DFT results

According to r²SCAN, ZnAl2GeN4(102) (space group I-42m, No. 121) has a surface energy of 2.30 J/m2.
According to r²SCAN, SrAgGe (space group P-6m2) has a √⟨v_F²⟩ of 7.08 10⁵ m/s, an ωp,a of 3.66 eV, a b-axis plasma frequency of 3.66 eV and an unscreened plasma frequency along c of 5.61 eV.